Calculated properties

Formula & System & Theory & Remark & Isotropic hyperfine constant a(²⁹Si) [MHz] & Anisotropic HF interaction constant b for ²⁹Si (defined by A∥ = a + 2b) [MHz] \\
\hline
diamond cubic silicon & defect pair of a substitutional B impurity and a substitutional S impurity, charge 0, spin 1/2, about C3v symmetry, nucleus: Si with 4 Si at 2.35 to 2.36 Å, 3.41 Å from the atom with the most spin, mean of 3 alike & DD-PBE0 on HSE06 geometries & probably depends on the cell's size; the isotropic part lacks core polarization & -30.1 & -1.58 \\